Calculated properties

NiGaAlO4 (space group Imma), temperature: 300 by Boltzmann equation in PET-OMat, on a structure that the potential relaxed and DFT didn't => relative coherence contribution to the lattice thermal conductivity at room temperature (BTE, machine-learned potential) 1.33 %, fractional four-phonon scattering rate Γ4/Γ_tot of heat-carrying phonons at room temperature from the Boltzmann transport equation (BTE) using an ML interatomic potential 2.2 %, MLIP-BTE mean free path Λ50 at 50% thermal conductivity accumulation at room temperature 149.1 nm, lattice thermal conductivity κa at room temperature (Boltzmann transport, ML potential) 33.58 W/(m K), MLIP-based phonon thermal conductivity in the b direction at room temperature from Boltzmann transport theory 31.07 W/(m K), κph ∥ c (300 K, BTE, ML potential) 34.70 W/(m K)
Ca2NbMoO6 (space group P21/c), double counting: following, bands: r2scan, kelvin: 600, wavelength: 633 by r2SCAN+DMFT at 600 K with no U on the anions, paramagnetic, at long wavelengths => DMFT refractive index n in the long-wavelength limit 2.46